Calculated properties

Si4O5N2 on Si(001), Si dangling bond (backed by three Si, a centre of the Pb family) with B in place of the Si near the interface, 0.9 Å into the Si from interface 1 by HSE06 hybrid DFT (remark: one site in one model) => net spin moment of the cell at charge 0 0.00 Bohr magnetons, minimum bond length at the B atom (B–Si bond), charge state 0 2.044 Å, IAO partial charge on B (charge state 0) -0.43 e
free-standing HfO₂ slab (parent phase: polar orthorhombic Pca21, orientation: (011), cation layers: 8), bulk P ∥ c, 1×2 cell, 1 × [OH⁻(ads) on the +P face, H⁺(ads) on the −P face] per 74 Å² cell by r2SCAN+rVV10 (remark: not checked against measurements; sensitive to the arrangement of H; the k-mesh can miss a band edge) => electron affinity from the bulk CBM at the positive polar surface 1.64 eV
amorphous InGaZnO₄ quenched at 3 K/ps, Zn atom (bonded to 4 O; 3.70 Å from the defect) at an O vacancy (charge +2; the missing O was bonded to 1 Ga and 2 Zn; nearest metals Zn at 2.2 Å, Ga at 2.7 Å, Zn at 2.8 Å, Zn at 3.0 Å and Ga at 3.5 Å) by r2SCAN meta-GGA (remark: not checked against measurements; a learned potential made the glass; includes a lasting rearrangement of the glass; without the cell's charged background, about 0.2 eV higher per unit of positive charge; with the core hole its sign may differ) => Zn 1s BE shift (initial state only) vs. mean Zn BE of the defect-free film 0.28 eV, change in the atom's initial-state Zn 1s binding energy on introducing the defect 0.28 eV
surface reaction Rh(CH₂CHCH₂)₃(ads) → Rh(CH₂CHCH₂)₂(ads) + CH₂CHCH₂(ads) on NH-covered Rh(111) (3.8 NH per nm²), 1.57 nm² surface supercell by RPBE//rev-vdW-DF2 (remark: only an estimate, as no saddle converged; the reactant is unbound in this method, so this means little; the top lies below the separated reactants or products) => transition-state energy relative to the adsorbed reactant -0.03 eV
amorphous ternary oxide containing indium and zinc in a mole ratio of 2 to 1, Zn atom (bonded to 4 O at 1.90 to 2.19 Å), defect-free, melt-quenched sample 3 by r2SCAN meta-GGA (remark: such values missed their lab check; a learned potential made the glass) => ⁶⁷Zn C_Q 29.0 MHz, EFG asymmetry parameter η 0.35
HfSiO₄ (space group I4₁/amd), Y_Hf-F_O, ground-state configuration in each charge state by DD-r2SCAN (remark: not checked against measurements) => ε(+/0) − E_v 0.73 eV, rate of change with pressure of E_T − E_V for the (+1/0) level -9 meV/GPa, rate of change with pressure of E_C − E_T for the (+1/0) level 33 meV/GPa
amorphous In-Ga oxide (In:Ga = 1:1), O atom (bonded to 3 In and 1 Ga; to 3 In without the defect; 2.19 Å from the defect) at an O vacancy holding two H (charge 0; as two H on metals; the missing O was bonded to 2 In and 1 Ga; nearest metals Ga at 1.7 Å, In at 2.2 Å, In at 2.2 Å, In at 3.6 Å and Ga at 3.7 Å) by r2SCAN meta-GGA (remark: such values missed their lab check; a learned potential made the glass) => C_Q (e²qQ/h) of ¹⁷O 1.84 MHz, EFG asymmetry parameter η 0.34
gaseous TaCl3(OMe), name: trichloro(methoxo)tantalum by G0W0@ωB97X-D3(BJ)//ωB97X-D3(BJ) (remark: not checked against measurements) => binding energy of occupied level 1, counted from the highest, with levels of like energy grouped 7.2 eV, binding energy of occupied level 2, counted from the highest, with levels of like energy grouped 11.4 eV, binding energy of occupied level 3, counted from the highest, with levels of like energy grouped 11.6 eV, binding energy of occupied level 4, counted from the highest, with levels of like energy grouped 11.7 eV, binding energy of occupied level 5, counted from the highest, with levels of like energy grouped 12.2 eV, binding energy of occupied level 6, counted from the highest, with levels of like energy grouped 12.2 eV